Within GLLB-SC, the (11-20) surface of InGaAlAs3 (P3m1) (6.2 Å film) is found to have a theoretical Eg (direct) of 1.473 eV. A (110) slab of B3 AlP (slab thickness = 11.7 Å) was studied in PBE+D3, where its electron affinity χ equals 4.44 eV. The (110) surface of rock-salt HfN (Fm-3m) (6.4 Å film) was studied in PBEsol, where its mean nearest-neighbour distance equals 2.163 Å, its film thickness t from the outermost nuclear positions equals 4.616 Å and its shortest nearest-neighbor distance equals 2.162 Å. Within optB88-vdW, a (010) slab of orthorhombic PtSi (slab thickness = 7.2 Å) is found to have a vacuum work function of 5.10 eV. In experiments on PtSi (Pnma), the work function is 4.97 eV.